Calculated properties

Cs3La2TbSe6 (C2/m); r2SCAN+rVV10; electron density of states mass 1.3 m_e; effective density of conduction states at 300 K 3.6e+19 per cm³; distance to the next conduction band 0.31 eV; hole mass 1.0 m_e; hole density of states mass 2.0 m_e; effective density of valence states at 300 K 6.9e+19 per cm³
C12H10Cl3P (C2/c); r2SCAN+rVV10; electron density of states mass 8.5 m_e; effective density of conduction states at 300 K 6.2e+20 per cm³; distance to the next conduction band 0.00 eV; hole mass 7.6 m_e; hole density of states mass 6.1 m_e; effective density of valence states at 300 K 3.8e+20 per cm³
K2Cr2SnO6 (C2/m); r2SCAN+U; electron density of states mass 2.7 m_e; effective density of conduction states at 300 K 1.1e+20 per cm³; distance to the next conduction band of its spin 0.00 eV; hole mass 13 m_e; hole density of states mass 15 m_e; effective density of valence states at 300 K 1.5e+21 per cm³
BaSi2B2O8 (Pnma); r2SCAN meta-GGA; electron density of states mass 0.53 m_e; effective density of conduction states at 300 K 9.7e+18 per cm³; distance to the next conduction band 0.91 eV; hole mass 11 m_e; hole density of states mass 13 m_e; effective density of valence states at 300 K 1.2e+21 per cm³
rubidium tetrafluoroaluminate (RbAlF4) (Pmmn); r2SCAN meta-GGA; electron density of states mass 0.50 m_e; effective density of conduction states at 300 K 8.9e+18 per cm³; distance to the next conduction band 1.62 eV; hole mass 7.2 m_e; hole density of states mass 7.8 m_e; effective density of valence states at 300 K 5.5e+20 per cm³
ScSbO3 (R3m); r2SCAN meta-GGA; electron density of states mass 1.3 m_e; effective density of conduction states at 300 K 3.7e+19 per cm³; distance to the next conduction band 1.23 eV; hole mass 2.3 m_e; hole density of states mass 11 m_e; effective density of valence states at 300 K 9.5e+20 per cm³
Mn2CrF6 (P4_2/mnm); r2SCAN+U; electron density of states mass 1.4 m_e; effective density of conduction states at 300 K 4.1e+19 per cm³; distance to the next conduction band of its spin 0.32 eV; hole density of states mass 35 m_e; effective density of valence states at 300 K 5.2e+21 per cm³; distance to the next valence band of its spin 1.01 eV
apatite-type NaSr3Y(PO4)3F (P-3); r2SCAN meta-GGA; electron density of states mass 0.51 m_e; effective density of conduction states at 300 K 9.2e+18 per cm³; distance to the next conduction band 0.99 eV; hole mass 12 m_e; hole density of states mass 17 m_e; effective density of valence states at 300 K 1.7e+21 per cm³